the protonolysis reaction Ta(OH)Br$_4$(g) + H$_2$O(g) → Ta(OH)$_2$Br$_3$(g) + HBr(g) was studied in CCSD(T)//ωB97X-D3(BJ) (remark: the same calculation in ωB97M-V missed its lab check on activation energies; its basis overbinds saddles with such heavy atoms, so the barrier is probably too low), where its activation enthalpy at 298 K (from separated reactants, singlet path) equals 0.3 kJ/mol.

Within CCSD(T)//ωB97X-D3(BJ), the protonolysis reaction MoCl$_2$F$_3$(g) + HF(g) → MoClF$_4$(g) + HCl(g) (remark: the same calculation in ωB97M-V missed its lab check on activation energies; its basis overbinds saddles with such heavy atoms, so the barrier is probably too low) is found to have an activation enthalpy at 298 K (from separated reactants, doublet path) of 0.3 kJ/mol.

the gas-phase protolysis GeH2(OCH3)2 + CH3OH → GeH(OCH3)3 + H2 was studied in CCSD(T)//ωB97X-D3(BJ) (remark: the same calculation in ωB97M-V missed its lab check on activation energies; its basis overbinds saddles with such heavy atoms, so the barrier is probably too low), where its activation enthalpy at 298 K (from separated reactants, singlet path) equals 140.9 kJ/mol.

Within r²SCAN-D4//ωB97X-D3(BJ), the gas-phase protolysis WBr5 + CH3OH → W(CH3O)Br4 + HBr (remark: the same calculation in ωB97M-V missed its lab check on activation energies; strong spin-orbit coupling is left out) is found to have an activation enthalpy at 298 K (from separated reactants, doublet path) of -15.6 kJ/mol.

the gas-phase abstraction Cu(P(CH3)3)(acac) + CH3 → Cu(P(CH2)(CH3)2)(acac) + CH4 (acac: acetylacetonate) was studied in ωB97M-V//ωB97X-D3(BJ) (remark: this method missed its lab check on activation energies), where its activation enthalpy at 298 K (from separated reactants, doublet path) equals 45.2 kJ/mol.

the gas-phase abstraction Ni(Me-amd)2 + CH3 → Ni(CH3NC(CH2)NCH3)(Me-amd) + CH4 (Me-amd: N,N'-dimethylacetamidinate) was studied in r²SCAN-D4//ωB97X-D3(BJ) (remark: the same calculation in ωB97M-V missed its lab check on activation energies), where its activation enthalpy at 298 K (from separated reactants, doublet path) equals 20.0 kJ/mol.

Within PW6B95-D3(BJ)//ωB97X-D3(BJ), the gas-phase silylation MoH2(EtCp)2 + SiH4 → MoH2(EtCp)(SiH3) + EtCpH (EtCpH: 1-ethylcyclopentadiene) (remark: not checked against measurements; the saddle lies below the separated products; part of the path wasn't followed, so the barrier may be higher) is found to have an activation enthalpy at 298 K (from separated reactants, singlet path) of 170.1 kJ/mol.

the gas-phase protolysis TaH3Cp2 + PH3 → TaH3(PH2)Cp + CpH was studied in PBE0-D3(BJ)//ωB97X-D3(BJ) (remark: the same calculation in ωB97M-V missed its lab check on activation energies), where its activation enthalpy at 298 K (from separated reactants, singlet path) equals 206.4 kJ/mol.

the protonolysis reaction SiH$_2$(OCH$_3$)$_2$(g) + H$_2$(g) → SiH$_3$OCH$_3$(g) + CH$_3$OH(g) was studied in PBE0-D3(BJ)//ωB97X-D3(BJ) (remark: the same calculation in ωB97M-V missed its lab check on activation energies), where its activation enthalpy at 298 K (from separated reactants, singlet path) equals 198.5 kJ/mol.

the gas-phase protolysis Cu(P(CH3)3)Cp + HCOOH → Cu(P(CH3)3)(HCOO) + CpH was studied in PBE0-D3(BJ)//ωB97X-D3(BJ) (remark: the same calculation in ωB97M-V missed its lab check on activation energies; the saddle lies below the separated products), where its activation enthalpy at 298 K (from separated reactants, singlet path) equals 5.0 kJ/mol.

Within PW6B95-D3(BJ)//ωB97X-D3(BJ), the gas-phase abstraction Cu(P(CH3)3)(acac) + OH → Cu(CH3C(O)CHC(CH2)O)(P(CH3)3) + H2O (acac: acetylacetonate) (remark: the same calculation in ωB97M-V missed its lab check on activation energies) is found to have an activation enthalpy at 298 K (from separated reactants, doublet path) of -18.7 kJ/mol.

the protonolysis reaction Rh(CH$_2$CHCH$_2$)(CO)$_2$(g) + CH$_3$CH$_2$OH(g) → Rh(CH$_3$CH$_2$O)(CO)$_2$(g) + CH$_3$CHCH$_2$(g) was studied in r²SCAN-D4//ωB97X-D3(BJ) (remark: the same calculation in ωB97M-V missed its lab check on activation energies; the saddle lies below the separated products), where its activation enthalpy at 298 K (from separated reactants, singlet path) equals 25.0 kJ/mol.

the gas-phase ligand exchange Ni(acac)2 + SiH(CH3)3 → NiH(acac) + Si(CH3)3(OC(CH3)(CHC(CH3)(O))) (acac: acetylacetonate) was studied in PW6B95-D3(BJ)//ωB97X-D3(BJ) (remark: not checked against measurements; the saddle lies below the separated products; a ground state's spin is unsure), where its activation enthalpy at 298 K (from separated reactants, triplet path) equals 70.9 kJ/mol.

the silyl-transfer reaction MoO$_2$I$_2$ + Si$_2$Cl$_6$ → MoO$_2$(SiCl$_3$)I + SiCl$_3$I in the gas phase was studied in r²SCAN-D4//ωB97X-D3(BJ) (remark: not checked against measurements; a lower saddle may exist), where its activation enthalpy at 298 K (from separated reactants, singlet path) equals 235.5 kJ/mol.

the gas-phase ligand exchange Cu(iPr-amd) + SiH(CH3)3 → CuH + Si(CH3)3(N(C(CH3)(NCH(CH3)2))(CH(CH3)2)) (iPr-amd: N,N'-diisopropylacetamidinate) was studied in ωB97M-V//ωB97X-D3(BJ) (remark: not checked against measurements; the saddle lies below the separated products), where its activation enthalpy at 298 K (from separated reactants, singlet path) equals 7.6 kJ/mol.

the gas-phase ligand-exchange reaction RhF$_6$ + SiH$_3$N(CH$_3$)$_2$ → Rh(N(CH$_3$)$_2$)F$_5$ + SiH$_3$F was studied in PBE0-D3(BJ)//ωB97X-D3(BJ) (remark: not checked against measurements), where its activation enthalpy at 298 K (from separated reactants, quartet path) equals -155.1 kJ/mol.

Within ωB97M-V//ωB97X-D3(BJ), the gas-phase addition WOF4 + SiCl(CH3)3 → W(Si(CH3)3(O))ClF4 (remark: not checked against measurements) is found to have an activation enthalpy at 298 K (from separated reactants, singlet path) of 79.9 kJ/mol.

Within ωB97M-V//ωB97X-D3(BJ), the vapor-phase conversion of RhH(PF$_3$)$_3$ into RhH(SiH$_2$Cl)Cl(PF$_3$)$_3$ via SiH$_2$Cl$_2$ oxidative addition (remark: this method missed its lab check on activation energies) is found to have an activation enthalpy at 298 K (from separated reactants, singlet path) of 24.1 kJ/mol.

the gas-phase ligand exchange Ti(N(CH3)2)2Cl2 + Si2H6 → TiH(N(CH3)2)2Cl + SiH3SiH2Cl was studied in ωB97M-V//ωB97X-D3(BJ) (remark: not checked against measurements), where its activation enthalpy at 298 K (from separated reactants, singlet path) equals 117.5 kJ/mol.

the gas-phase protolysis WCl5 + HBr → WBrCl4 + HCl was studied in PW6B95-D3(BJ)//ωB97X-D3(BJ) (remark: the same calculation in ωB97M-V missed its lab check on activation energies; strong spin-orbit coupling is left out), where its activation enthalpy at 298 K (from separated reactants, doublet path) equals 4.3 kJ/mol.

the gas-phase ligand exchange WH3Cl2 + SiH4 → WH4Cl + SiH3Cl was studied in PW6B95-D3(BJ)//ωB97X-D3(BJ) (remark: not checked against measurements; the saddle lies below the separated products; strong spin-orbit coupling is left out), where its activation enthalpy at 298 K (from separated reactants, doublet path) equals 69.3 kJ/mol.

gas-phase Ir(Me-amd)(CO)$_2$ + OH -> Ir(CH$_3$NC(CH$_2$)NCH$_3$)(CO)$_2$ + H$_2$O (Me-amd: N,N'-dimethylacetamidinate) was studied in r²SCAN-D4//ωB97X-D3(BJ) (remark: the same calculation in ωB97M-V missed its lab check on activation energies), where its activation enthalpy at 298 K (from separated reactants, doublet path) equals -48.7 kJ/mol.

Within r²SCAN-D4//ωB97X-D3(BJ) (ωB97X-V for some structures), the gas-phase protolysis WCl6 + CH3CH2OH → W(CH3CH2O)Cl5 + HCl (remark: the same calculation in ωB97M-V missed its lab check on activation energies; part of the path wasn't followed, so the barrier may be higher) is found to have an activation enthalpy at 298 K (from separated reactants, singlet path) of 54.3 kJ/mol.

Within PBE0-D3(BJ)//ωB97X-D3(BJ), the gas-phase protolysis W(OH)Br4 + H2O → W(OH)2Br3 + HBr (remark: the same calculation in ωB97M-V missed its lab check on activation energies; strong spin-orbit coupling is left out) is found to have an activation enthalpy at 298 K (from separated reactants, doublet path) of 2.5 kJ/mol.